Calculated properties

unsupported 5-cation-layer Hf0.5Zr0.5O2 (-111) slab cleaved from the monoclinic P21/c phase, Hf/Zr alternating plane by plane, after adsorption of 2 H2O per side per 44 Å² cell; r²SCAN+rVV10 (remark: not checked against measurements; sensitive to the arrangement of H); abs(E_vac(top face) − E_vac(bottom face)): 0.05 eV; Δ(E_vac − E_VBM) relative to the bare film (bulk VBM, mean of the two faces): -0.64 eV
a free-standing (010) film of 6 cation layers cut from polar orthorhombic (Pca21) ZrO2, polar axis c, with 4 H2O taken up on each face per 27 Å² cell; LDA on r²SCAN+rVV10 geometries (remark: not checked against measurements; some molecules are loosely bound and turn easily; sensitive to the arrangement of H); abs(E_vac(top face) − E_vac(bottom face)): 1.38 eV
a free-standing (100) film of 6 cation layers cut from polar orthorhombic (Pca21) HfO2, polar axis c, with 3 H2O taken up on each face per 25 Å² cell; r²SCAN on r²SCAN+rVV10 geometries (remark: not checked against measurements; some molecules are loosely bound and turn easily; sensitive to the arrangement of H); abs(E_vac(top face) − E_vac(bottom face)): 0.04 eV
unsupported (101) thin film of I41/amd anatase TiO2 with a thickness of 4 metal-atom layers, 2×1 lateral supercell (A = 39 Å²), top and bottom surfaces each carrying 2 NH3; PBEsol on r²SCAN+rVV10 geometries (remark: not checked against measurements; sensitive to the arrangement of H); abs(E_vac(top face) − E_vac(bottom face)): 0.01 eV
isolated slab of 6 cation layers cut parallel to the (001) plane of β-Ga2O3 (space group C2/m), indexed on a 12.2 × 3.0 × 5.8 Å cell, 2×1 cell, with 2 × (O replaced by NH) on each face per 37 Å² cell; r²SCAN on r²SCAN+rVV10 geometries (remark: not checked against measurements; sensitive to the arrangement of H); abs(E_vac(top face) − E_vac(bottom face)): 0.00 eV